{"compound": "bare Ru(0001) versus amorphous Si3N4 with 4.3 NH2 and 4.3 NH per nm²", "system": "initial uptake of bis(2,4-dimethylpentadienyl)ruthenium after the inhibitor bis(dimethylamino)dimethylsilane (100 Pa; a full layer wherever it stays), precursor at 10 Pa", "method": "transition-state theory on r²SCAN+rVV10 (no better than guessing on published processes)", "remark": "this method missed its lab check on sticking probabilities; first steps on ideal surfaces, not a film's selectivity; one patch of a glass that a learned potential made; the slab has a lower form; this approach missed its lab check on selectivity; uptake on Ru(0001) may be too high", "log10 of the uptake rate ratio of Ru(0001) to Si3N4 at 150 °C": -7.3, "log10 of the uptake rate ratio of Ru(0001) to Si3N4 at 250 °C": -7.6, "log10 of the uptake rate ratio of Ru(0001) to Si3N4 at 350 °C": -7.4}